DFT results

tetragonal BiPtPd in I4/mmm
functional: DFT (PBE)
net moment: 0.00 μB/atom

trigonal Nb2CH in P3m1
functional: DFT (r2SCAN)
net moment: 0.00 μB/atom

tetragonal V2BiSmO8 in I-4m2
functional: DFT (PBEsol)
remark: 4f moments left out
net moment: 0.00 μB/atom

monoclinic W2YLiO8 in P2/c
functional: DFT (r2SCAN)
net moment: 0.00 μB/atom

tetragonal RhSmP in I4_1md
functional: DFT (r2SCAN)
remark: 4f moments left out
net moment: 0.00 μB/atom

rhombohedral PdCuLa2O2 in R3m
functional: DFT (PBE)
net moment: 0.00 μB/atom

YAgTe2 in P-421m
functional: r2SCAN+rVV10
net moment: 0.00 μB/atom

tetragonal SnHfTh in P4/nmm
functional: DFT (r2SCAN)
net moment: 0.00 μB/atom

tetragonal Pb3AgCs in I-4m2
functional: DFT-LDA
net moment: 0.00 μB/atom

ZrTc2Sn in Fm-3m
functional: DFT (PBE)
net moment: 0.00 μB/atom

tetragonal Ba5O6 in I4mm
functional: DFT (r2SCAN)
net moment: 0.00 μB/atom

rhombohedral RhFeO3 in R-3
functional: r2SCAN+U
net moment: 0.00 μB/atom

double perovskite UCaSr2O6
functional: DFT (r2SCAN)
net moment: 0.00 μB/atom

rhombohedral WO3 in R3
functional: DFT (r2SCAN)
net moment: 0.00 μB/atom

La5As2O10(N3) in C2/m
functional: r2SCAN+rVV10
net moment: 0.00 μB/atom

hexagonal ThGeH in P-6m2
functional: DFT (PBE)
net moment: 0.00 μB/atom

θ-Al2O3 in C2/m
functional: hybrid DFT (HSE06)
net moment: 0.00 μB/atom

orthorhombic Ba2OBr2 in Ibam
functional: DFT (r2SCAN)
net moment: 0.00 μB/atom

monoclinic FeCrAs4 in P2/m
functional: DFT (r2SCAN)
net moment: 0.00 μB/atom

tetragonal OsTa in P4/mmm
functional: DFT (r2SCAN)
net moment: 0.00 μB/atom

trigonal ScPtTe4 in P-3m1
functional: rev-vdW-DF2
net moment: 0.00 μB/atom

Cs3BiCl6 in Fm-3m
functional: r2SCAN+rVV10
net moment: 0.00 μB/atom

CuPt-type In0.5Ga0.5P
functional: r2SCAN+rVV10
net moment: 0.00 μB/atom

rhombohedral BiCaI2 in R-3m
functional: rev-vdW-DF2
net moment: 0.00 μB/atom